Computed values

m-HfO$_{2}$, Ti-N pair (Ti$_\text{Hf}$–N$_\text{i}$), charge state +3, C1 symmetry
functional: PBEsol at r²SCAN's lattice
remark: the structure may be metastable in r2SCAN
mean distance from N to 3 O neighbours (for the defect's N, 96-site cell): 1.423 Å